DFT results

[DFT-PBEsol] intermetallic MgLa2Y (P4mm): formation energy per atom = -0.04 eV atom⁻¹
[r2SCAN+SOC] WTi5C4Si2 (P3m1), Bi_{Si} (next to 6 Ti), 1 out of 8 (remark: doubtful: it includes the strain energy of another functional's geometry): substitutional energy = 1.45 eV
[DFT-PBEsol] intermetallic CrMn2Co (Fm-3m), Fe_{Co}, 1 out of 8 (remark: doubtful): DOS near EF (about ±0.4 eV) = 0.696 states/eV per atom, spin polarisation near the Fermi level = 37.91 %, M_tot per cell = 37.88 μ_B, largest local magnetic moment (spin contribution) = 2.304 μ_B
[DFT-PBEsol] magnesium palladium phosphide (MgPd3P), thin (010)-oriented layer, ≈8-Å-thick layer, indices in the ordered crystal's lattice basis: unit-cell parameter a = 5.809 Å, b-axis lattice constant = 6.876 Å, mean distance to the closest neighbouring atom = 2.357 Å, out-of-plane distance between the outermost atoms = 6.040 Å
[PET-MAD-S 1.6 (machine-learned potential)] CaMg5Ga2 (Immm), Si substituting for Ga, 1 in 6: substitutional energy = 0.16 eV
[hybrid DFT (HSE06)] francium bismuth fluoride (Fr2BiF6) (P-3m1), (10-11) surface, 7.6 Å thick film (remark: doubtful: it includes the strain energy of another functional's geometry): surface energy per unit area = 0.11 J/m2
[DFT-PBEsol] tantalum copper germanide (Ta5Cu4Ge4) (P-1), Zr_{Ta} (11-fold site), 1 out of 10: DOS near EF (about ±0.4 eV) = 0.314 states/eV per atom
[EAM (force field)] Fe2PtAu (P4/mmm): elastic stiffness constant C44 = 75.41 GPa, Voigt-Reuss-Hill Poisson ratio ν_VRH = 0.365, polycrystalline longitudinal sound velocity = 4.055 km s⁻¹, speed of sound (shear waves, polycrystal) = 1.867 km s⁻¹, Debye temperature from elastic wave velocities = 262.9 K
[hybrid DFT (HSE06)] Cd2ZnSSe2 (P3m1), (11-20) surface, 10.3 Å thick film: calculated Eg^dir = 2.424 eV
[PET-OMat-S (machine-learned potential)] ScZrZn2 (P4/mmm), neutral Sc-on-Zn antisite, 32-atom cell, from the pure elements: defect formation enthalpy ΔHf = 1.55 eV
[DFT (r2SCAN)] scandium telluride (Sc6Te5) (C2/m): calculated electronic band gap = 0.00 eV
[HSE12s] niobium ruthenium boride (Nb3Ru5B2) (P4/mbm), Cl_{B}, 1 out of 8: DOS near EF (about ±0.4 eV) = 0.206 states/eV per atom